Computed values

Calculations on O interstitial close to the Ge(001)/Al$_{2}$O$_{3}$ interface (0.1 Å into the amorphous Al2O3 from interface 2, the lower (001) face of Ge against Al2O3, bonded to 1 Al + 2 Ge at charge 0, bonded to 2 Ge at charge -2) with r2SCAN meta-GGA (remark: one site in one model; one charge is only metastable; includes a wider rearrangement of the stack; its rebonding leaves an atom further out short of a bond; the defect moves or rebonds away from this site; not converged with the cell's size; the same calculation in HSE06 missed its lab check) yield a transition level above valence band of Ge (0/-1) of 1.50 eV, a transition level above valence band of Ge (0/-2) of 0.89 eV and a transition level above valence band of Ge (-1/-2) of 0.28 eV.

Calculations on a V_O–H complex near the Ge(001)/HfO$_{2}$ interface (0.4 Å deep in a-HfO$_{2}$ from interface 1 (top (001) surface of Ge)) with r2SCAN meta-GGA (remark: one site in one model; a metastable level in HSE06; includes a wider rearrangement of the stack; the same calculation in HSE06 missed its lab check) yield a transition level above valence band of Ge (+3/+2) of 0.14 eV.

Calculations on near-interfacial oxygen vacancy in the GeO$_{2}$/Ge(110) system (a-GeO$_{2}$ side, 0.3 Å from interface 1, site with 2 Ge nearest neighbors) with r2SCAN meta-GGA (remark: one site in one model; one charge is only metastable; the carrier is trapped on other atoms nearby; the same calculation in HSE06 missed its lab check) yield a transition level above valence band of Ge (0/-1) of 2.06 eV.

With r2SCAN meta-GGA, we obtain for a near-interfacial V_Ge center in a SiO$_{2}$-on-Ge(001) stack (0.8 Å into the Ge from interface 1, at a site bonded to 2 Ge + 2 O) (remark: one site in one model; one charge is only metastable; a nearby site is lower; a lower state of another sort isn't counted; includes a wider rearrangement of the stack; the carrier is trapped on other atoms nearby; not converged with the cell's size; the same calculation in HSE06 missed its lab check) a transition level above valence band of Ge (-1/-2) of 0.34 eV.